[rev-vdW-DF2] bare Ru(10-10), ordered monolayer of the thiol C8H18S (R-SH → RS* + ½ H2, R = octyl), 3.49 molecules per nm², 2 per cell (remark: this kind of calculation missed its lab check; such tilts were far too large): average cant angle of the tails, measured from the surface normal = 54 °
[rev-vdW-DF2] bare W(110), ordered monolayer of the phosphonic acid C6H7O3P (R-PO(OH)2 → RPO3H* + ½ H2, R = phenyl), 4.04 molecules per nm², 2 per cell (remark: this kind of calculation missed its lab check; such tilts were far too large; a ring has leant over, and binds through its carbons; a proton has passed between the heads, so the equation gives their average form): average cant angle of the tails, measured from the surface normal = 70 °
[rev-vdW-DF2] unfunctionalized MgO(100), ordered monolayer of the alcohol C4H10O (R-OH → RO* + H*, R = butyl, H* on a surface anion), Γ = 3.25 molecules nm⁻², 2/cell (remark: this kind of calculation missed its lab check; such tilts were far too large; protons moved, so the layer isn't quite the equation's product): average cant angle of the tails, measured from the surface normal = 75 °
[rev-vdW-DF2] unfunctionalized TiN(100), ordered monolayer of the phosphonic acid C7H9O3P (R-PO(OH)2 → RPO3H* + ½ H2, R = benzyl), Γ = 4.48 molecules nm⁻², 2/cell (remark: this kind of calculation missed its lab check; such tilts were far too large): average cant angle of the tails, measured from the surface normal = 36 °
[rev-vdW-DF2] bare Re(0001), ordered monolayer of the carboxylic acid C9H18O2 (R-COOH → RCOO* + ½ H2, R = octyl), 4.36 molecules per nm², 2 per cell (remark: this kind of calculation missed its lab check; such tilts were far too large): average cant angle of the tails, measured from the surface normal = 41.5 °
[rev-vdW-DF2] clean rutile TiO₂ (110) surface, ordered monolayer of the amine C4H11N (R-NH2 → RNH2*, R = butyl), Γ = 5.23 molecules nm⁻², 2/cell (remark: this kind of calculation missed its lab check; sensitive to the slab's thickness; such tilts were far too large; not every molecule is bonded to the surface): average cant angle of the tails, measured from the surface normal = 26.5 °
[rev-vdW-DF2] bare CoSi2(111), ending in a Si-Co-Si trilayer, ordered monolayer of the phosphonic acid C18H39O3P (R-PO(OH)2 → RPO3H* + ½ H2, R = octadecyl), Γ = 3.28 molecules nm⁻², 2/cell (remark: this kind of calculation missed its lab check; such tilts were far too large): average cant angle of the tails, measured from the surface normal = 54.5 °
[rev-vdW-DF2] clean Ir(111), ordered monolayer of the thiol C11H24OS (R-SH → RS* + ½ H2, R = 11-hydroxyundecyl), Γ = 4.49 molecules nm⁻², 2/cell (remark: this kind of calculation missed its lab check; such tilts were far too large): average cant angle of the tails, measured from the surface normal = 39 °
[rev-vdW-DF2] clean Cu(110), ordered monolayer of the thiol C8H18S (R-SH → RS* + ½ H2, R = octyl), Γ = 4.46 molecules nm⁻², 2/cell (remark: this kind of calculation missed its lab check; without the metal adatoms that real thiolates bind; such tilts were far too large): average cant angle of the tails, measured from the surface normal = 42.5 °
[rev-vdW-DF2] clean Ag(111), ordered monolayer of the phosphonic acid C11H25O3P (R-PO(OH)2 → RPO3H* + ½ H2, R = undecyl), Γ = 3.97 molecules nm⁻², 2/cell (remark: this kind of calculation missed its lab check; such tilts were far too large): average cant angle of the tails, measured from the surface normal = 44 °
[rev-vdW-DF2] unfunctionalized TiC(100), ordered monolayer of the thiol C10H5F17S (R-SH → RS* + ½ H2, R = 1H,1H,2H,2H-perfluorodecyl), Γ = 3.06 molecules nm⁻², 2/cell (remark: this kind of calculation missed its lab check; such tilts were far too large): average cant angle of the tails, measured from the surface normal = 38 °
[rev-vdW-DF2] bare tetragonal SrTiO3(001), SrO-ended, ordered monolayer of the sulfonic acid C12H26O3S (R-SO3H → RSO3* + H*, R = dodecyl, H* on a surface anion), Γ = 4.95 molecules nm⁻², 3/cell (remark: this kind of calculation missed its lab check; such tilts were far too large): average cant angle of the tails, measured from the surface normal = 30 °
[rev-vdW-DF2] bare Ta(110), ordered monolayer of the thiol C12H10S (R-SH → RS* + ½ H2, R = biphenyl-4-yl), 3.72 molecules per nm², 2 per cell (remark: this kind of calculation missed its lab check; such tilts were far too large; a packing with broken molecules is lower, so the layer may not last): average cant angle of the tails, measured from the surface normal = 30 °
[rev-vdW-DF2] clean Pd(111), ordered monolayer of the thiol C12H26S (R-SH → RS* + ½ H2, R = dodecyl), Γ = 4.36 molecules nm⁻², 2/cell (remark: this kind of calculation missed its lab check; r2SCAN+rVV10's magnetism here may be an artefact; such tilts were far too large): average cant angle of the tails, measured from the surface normal = 40 °
[rev-vdW-DF2] bare β-Ga₂O₃(010), ordered monolayer of the phosphonic acid C6H7O3P (R-PO(OH)2 → RPO3H* + H*, R = phenyl, H* on a surface anion), Γ = 4.37 molecules nm⁻², 3/cell (remark: this kind of calculation missed its lab check; such tilts were far too large; protons moved, so the layer isn't quite the equation's product): average cant angle of the tails, measured from the surface normal = 18.7 °
[rev-vdW-DF2] bare GaN(10-10), ordered monolayer of the alcohol C8H18O (R-OH → RO* + H*, R = octyl, H* on a surface anion), 4.06 molecules per nm², 2 per cell (remark: this kind of calculation missed its lab check; such tilts were far too large): average cant angle of the tails, measured from the surface normal = 46 °
[rev-vdW-DF2] clean Rh(111), ordered monolayer of the phosphonic acid C18H39O3P (R-PO(OH)2 → RPO3* + H2, R = octadecyl), Γ = 4.6 molecules nm⁻², 2/cell (remark: this kind of calculation missed its lab check; such tilts were far too large): average cant angle of the tails, measured from the surface normal = 39.5 °
[rev-vdW-DF2] clean rutile SnO₂ (110) surface, ordered monolayer of the carboxylic acid C7HF5O2 (R-COOH → RCOO* + H*, R = pentafluorophenyl, H* on a surface anion), Γ = 3.11 molecules nm⁻², 2/cell (remark: this kind of calculation missed its lab check; sensitive to the slab's thickness; such tilts were far too large): average cant angle of the tails, measured from the surface normal = 21.5 °
[rev-vdW-DF2] pristine (101̄0) surface of wurtzite ZnO, ordered monolayer of the amine C4H11N (R-NH2 → RNH2*, R = butyl), Γ = 3.98 molecules nm⁻², 2/cell (remark: this kind of calculation missed its lab check; such tilts were far too large): average cant angle of the tails, measured from the surface normal = 56 °
[rev-vdW-DF2] uncoated hexagonal La₂O₃ (0001), ordered monolayer of the sulfonic acid C12H26O3S (R-SO3H → RSO3* + H*, R = dodecyl, H* on a surface anion), Γ = 2.99 molecules nm⁻², 2/cell (remark: this kind of calculation missed its lab check; such tilts were far too large; includes a rearrangement of the surface): average cant angle of the tails, measured from the surface normal = 58 °
[rev-vdW-DF2] unfunctionalized AlN(101̄0), ordered monolayer of the carboxylic acid C7HF5O2 (R-COOH → RCOO* + H*, R = pentafluorophenyl, H* on a surface anion), Γ = 4.32 molecules nm⁻², 2/cell (remark: this kind of calculation missed its lab check; such tilts were far too large): average cant angle of the tails, measured from the surface normal = 21.5 °
[rev-vdW-DF2] bare monoclinic HfO₂(001) substrate, ordered monolayer of the sulfonic acid C10H5F17O3S (R-SO3H → RSO3* + H*, R = 1H,1H,2H,2H-perfluorodecyl, H* on a surface anion), Γ = 2.53 molecules nm⁻², 2/cell (remark: this kind of calculation missed its lab check; such tilts were far too large; includes a rearrangement of the surface): average cant angle of the tails, measured from the surface normal = 51 °
[rev-vdW-DF2] clean Nb(110), ordered monolayer of the carboxylic acid C11H5F17O2 (R-COOH → RCOO* + ½ H2, R = 1H,1H,2H,2H-perfluorodecyl), Γ = 3.72 molecules nm⁻², 2/cell (remark: this kind of calculation missed its lab check; such tilts were far too large; a carboxylate has bent over, and binds through its carbon too): average cant angle of the tails, measured from the surface normal = 12.5 °